Simulation summary

crystal; case; theory; remark; result
N2H4/Ti(0001), clean surface; undissociated, 0.84 molecules/nm²; r2SCAN+rVV10; "the slab's magnetism is unchecked; the slab's magnetism is probably much exaggerated; at best metastable, as a reacted form is lower in r2SCAN+rVV10; some Bader basins are ill defined"; net charge of the adsorbed species by Bader partitioning -0.08 e
CO on O/Ir(211) at an O precoverage of 9.1 atoms/nm²; surface cell area 1.09 nm²; rev-vdW-DF2; "the layer has a lower arrangement that the search missed; the search may have missed a lower arrangement of the layer"; "net charge of the adsorbed species by Bader analysis -0.03 e; ΔWF on adsorption -0.08 eV; ω_max of the adsorbate (harmonic) 2043 cm⁻¹"
SiFN(CH3)2 adsorbed on the (010) surface of NiSi with mixed Ni/Si termination (lattice parameters b < a < c); -; rev-vdW-DF2; -; "net charge of the adsorbed species by Bader analysis -0.23 e; adsorbate-induced work function change, one adsorbate per 1.16 nm² -0.52 eV; ω_max of the adsorbate (harmonic) 3025 cm⁻¹"
H2 on the fluorinated rutile SnO2(110) surface carrying 4.7 terminal and 4.7 bridging F atoms per nm²; undissociated, 0.78 molecules/nm²; r2SCAN+rVV10; -; "net charge of the adsorbed species by Bader partitioning 0.01 e; ΔE_vac on adsorption -0.03 eV"
CH3 on O/Ru(10-15) at an O precoverage of 8.9 atoms/nm²; surface cell area 1.35 nm²; rev-vdW-DF2; "the layer rearranges into a higher form than its reference, and a lower one may exist; the search may have missed a lower arrangement of the layer"; "net charge of the adsorbed species by Bader analysis -0.15 e; ΔWF on adsorption -0.28 eV; ω_max of the adsorbate (harmonic) 3048 cm⁻¹"
SiH3(NiPr2) on the fluorinated (111) surface of bixbyite In2O3 carrying 3.4 bridging F atoms per nm²; undissociated, 0.56 molecules/nm²; r2SCAN+rVV10; "at best metastable, as a reacted form is lower in r2SCAN+rVV10; a bond of the surface opens"; "net charge of the adsorbed species by Bader partitioning 0.22 e; ΔE_vac on adsorption -0.44 eV"
CH4 on the Al/Ir-terminated (110) surface of IrAl at an initial CH3 coverage of 7.8 nm⁻²; surface cell area 1.02 nm²; rev-vdW-DF2; -; "net charge of the adsorbed species by Bader analysis 0.00 e; ΔWF on adsorption -0.01 eV; ω_max of the adsorbate (harmonic) 3060 cm⁻¹"
SiH3SiH2 on I/Mo(110) at an I precoverage of 5.3 atoms/nm²; surface cell area 1.12 nm²; rev-vdW-DF2; "the layer rearranges into a higher form than its reference, and a lower one may exist; an adsorbate has partly split; an adsorbed state may be short-lived"; "net charge of the adsorbed species by Bader analysis -0.76 e; ΔWF on adsorption 0.05 eV; ω_max of the adsorbate (harmonic) 2104 cm⁻¹"
atomic W adsorbate on Si-terminated t-WSi2(112) with 14.5 preadsorbed Si/nm²; surface cell area 1.24 nm²; rev-vdW-DF2; "an adsorbed state may be short-lived; the search may have missed a lower arrangement of the layer"; "net charge of the adsorbed species by Bader analysis 0.15 e; ΔWF on adsorption -0.01 eV; ω_max of the adsorbate (harmonic) 152 cm⁻¹"
PF3 on Ru/Si-terminated RuSi(110) (CsCl type) with 14.4 Si/nm² precoverage; surface cell area 0.97 nm²; rev-vdW-DF2; an adsorbed state may be short-lived; "net charge of the adsorbed species by Bader analysis -0.06 e; ΔWF on adsorption 0.39 eV; ω_max of the adsorbate (harmonic) 811 cm⁻¹"
Zr(cyclo[CCHCHCHCH])Cp adsorbed on Al-terminated D023-ZrAl3(110); -; rev-vdW-DF2; an adsorbate's ring lies on the surface, and has nearly left its metal; "net charge of the adsorbed species by Bader analysis -0.49 e; adsorbate-induced work function change, one adsorbate per 2.45 nm² -0.21 eV; ω_max of the adsorbate (harmonic) 3157 cm⁻¹"
SiH3SiHSiH3 on Si-terminated tetragonal MoSi2(112) with 9.7 CO nm⁻² preadsorbed; surface cell area 1.24 nm²; rev-vdW-DF2; "the surface itself rearranges; the layer rearranges into a lower form than its reference; the layer has a lower arrangement that the search missed; may include a further rebuilding of the surface"; "net charge of the adsorbed species by Bader analysis 0.33 e; ΔWF on adsorption -0.20 eV; ω_max of the adsorbate (harmonic) 2203 cm⁻¹"
TaI5 on the Si-terminated (10-12) surface of TaSi2 precovered with 7.9 Cl/nm²; surface cell area 1.53 nm²; rev-vdW-DF2; "the surface itself rearranges; the layer rearranges into a lower form than its reference; an adsorbed state may be short-lived; may include a further rebuilding of the surface"; "net charge of the adsorbed species by Bader analysis 0.06 e; ΔWF on adsorption -0.26 eV; ω_max of the adsorbate (harmonic) 215 cm⁻¹"
SiH2Cl2 on the Co/Si-terminated (100) surface of CoSi at an initial CO coverage of 3.4 nm⁻²; surface cell area 1.17 nm²; rev-vdW-DF2; -; "net charge of the adsorbed species by Bader analysis -0.18 e; ΔWF on adsorption 0.10 eV; ω_max of the adsorbate (harmonic) 2143 cm⁻¹"
ZnEt2 adsorbed on hydroxylated monoclinic ZrO2(-111), with 2.3 terminal OH, 2.3 bridging OH and 2.3 H2O per nm²; undissociated, 0.75 molecules/nm²; r2SCAN+rVV10; -; "net charge of the adsorbed species by Bader partitioning 0.01 e; ΔE_vac on adsorption -0.06 eV"
SiMe3Cl adsorbed on bare β-Si3N4(10-10); coverage 0.76 per nm², intact; r2SCAN+rVV10; at best metastable, as a reacted form is lower in r2SCAN+rVV10; "net charge of the adsorbed species by Bader partitioning 0.04 e; ΔE_vac on adsorption -1.41 eV"
Rh(CH2CHCH2)3 adsorbed on Rh(111) precovered with 1.9 CH2CHCH2 per nm²; 1.57 nm² cell; rev-vdW-DF2; -; "net charge of the adsorbed species by Bader analysis -0.05 e; ΔWF on adsorption -0.52 eV"
atomic O adsorbed on Al-terminated RuAl(100) precovered with 13.0 O per nm²; 1.07 nm² cell; rev-vdW-DF2; "the surface itself rearranges; the layer rearranges into a lower form than its reference; may include a further rebuilding of the surface"; "net charge of the adsorbed species by Bader analysis -1.61 e; ΔWF on adsorption -0.10 eV; ω_max of the adsorbate (harmonic) 712 cm⁻¹"
SiH3SiH2 adsorbed on the Si-terminated Mo3Si(110) surface precovered with 8.9 Si atoms/nm²; surface cell area 1.35 nm²; rev-vdW-DF2; -; "net charge of the adsorbed species by Bader analysis 0.17 e; ΔWF on adsorption -0.22 eV; ω_max of the adsorbate (harmonic) 2160 cm⁻¹"
CH3 on the Al/Sc-terminated (111) surface of Al3Sc at an initial N(CH3)2 coverage of 4.3 nm⁻²; surface cell area 1.16 nm²; rev-vdW-DF2; -; "net charge of the adsorbed species by Bader analysis -0.75 e; ΔWF on adsorption 0.13 eV; ω_max of the adsorbate (harmonic) 2992 cm⁻¹"
H2 on the Al-terminated (110) surface of Al3Ta precovered with 6.5 I/nm²; surface cell area 1.4 nm²; rev-vdW-DF2; the layer has a lower arrangement that the search missed; "net charge of the adsorbed species by Bader analysis -0.01 e; ΔWF on adsorption 0.00 eV; ω_max of the adsorbate (harmonic) 4277 cm⁻¹"
SiF3 on the Si-terminated (10-12) surface of NbSi2 precovered with 5.2 Cl/nm²; surface cell area 1.53 nm²; rev-vdW-DF2; -; "net charge of the adsorbed species by Bader analysis -0.28 e; ΔWF on adsorption 0.34 eV; ω_max of the adsorbate (harmonic) 899 cm⁻¹"
CH3CCHC(CH3)O(ads) on NiAl(100) with Al termination; -; rev-vdW-DF2; -; "net charge of the adsorbed species by Bader analysis -2.18 e; adsorbate-induced work function change, one adsorbate per 1.0 nm² -0.39 eV; ω_max of the adsorbate (harmonic) 3038 cm⁻¹"
AlEt3 adsorbed on Si0.5Ge0.5(100)-(2×1), with one Cl on each dimer atom; undissociated, 0.82 molecules/nm²; r2SCAN+rVV10; "one random arrangement of the alloy; at best metastable, as a reacted form is lower in r2SCAN+rVV10"; "net charge of the adsorbed species by Bader partitioning 0.02 e; ΔE_vac on adsorption 0.22 eV"
Cu(hfac)(vtms) adsorbed on Al-terminated θ-CuAl2(001) precovered with 1.6 CH3CH(CH2)CH3 per nm²; 1.83 nm² cell, hfac: hexafluoroacetylacetonate, vtms: vinyltrimethylsilane, SiC5H12; rev-vdW-DF2; the layer has a lower arrangement that the search missed; "net charge of the adsorbed species by Bader analysis -2.51 e; ΔWF on adsorption 0.19 eV; ω_max of the adsorbate (harmonic) 3090 cm⁻¹"
AsH3 adsorbed on bare In0.5Ga0.5As(110); coverage 0.69 per nm², intact; r2SCAN+rVV10; the alloy is an ordered stand-in; "net charge of the adsorbed species by Bader partitioning 0.12 e; ΔE_vac on adsorption -0.42 eV"
SiC(CH3)(NCH3)2 adsorbed on the Ni(111) surface; -; rev-vdW-DF2; some starts fell apart, so it may be short-lived; "net charge of the adsorbed species by Bader analysis -0.18 e; adsorbate-induced work function change, one adsorbate per 0.85 nm² -1.43 eV; ω_max of the adsorbate (harmonic) 3010 cm⁻¹"
acetic acid adsorbed on amorphous Ta2O5 with 4.7 OH per nm²; coverage 0.79 per nm², intact; r2SCAN+rVV10; "one small patch, and a learned potential made the glass; the surface is metastable, as it has a lower form; at best metastable, as a reacted form is lower in r2SCAN+rVV10"; "net charge of the adsorbed species by Bader partitioning 0.04 e; ΔE_vac on adsorption -0.17 eV"
MeOH adsorbed on bare WC(0001), ending in W; undissociated, 1.14 molecules/nm²; r2SCAN+rVV10; -; "net charge of the adsorbed species by Bader partitioning -0.02 e; adsorbate-induced work-function shift, Δφ -0.97 eV"
BCl3 adsorbed on monolayer MoSe2 (freestanding); undissociated, 0.66 molecules/nm²; r2SCAN+rVV10; -; "net charge of the adsorbed species by Bader partitioning -0.02 e; ΔE_vac on adsorption -0.01 eV"
TiF4 adsorbed on Al-terminated Al3Ti(110) precovered with 15.0 F per nm²; 1.4 nm² cell; rev-vdW-DF2; "the surface itself rearranges; an adsorbed state may be short-lived; the layer has a lower arrangement that the search missed; may include a further rebuilding of the surface"; "net charge of the adsorbed species by Bader analysis -0.02 e; ΔWF on adsorption 0.19 eV; ω_max of the adsorbate (harmonic) 766 cm⁻¹"
aniline adsorbed on bare TaC(100); coverage 0.78 per nm², intact; r2SCAN+rVV10; -; "net charge of the adsorbed species by Bader partitioning 0.00 e; adsorbate-induced work-function shift, Δφ -0.63 eV"